We ran r2SCAN ΔSCF on r2SCAN+rVV10 geometries on a surface Zn atom (bonded to 3 O, and to Cl of the adsorbate; level with the adsorbate-free surface's top heavy atom; one of 3 alike) beside the adsorbed product of the step SiCl3* → SiCl2* + Cl* (earlier: Si2Cl6 dissociates at its bond to SiCl3; SiCl3 = trichlorosilyl) on bare wurtzite ZnO(10-10) (coverage 0.75 per nm²) (remark: its lab check passed, but had no case like this; its calibration, in a metal, may not carry over; the product may have lower forms) and found that its Zn 2p3/2 core-level binding energy (CLBE, from the surface's pre-adsorption vacuum level, aligned to one measured peak) is 1026.36 eV.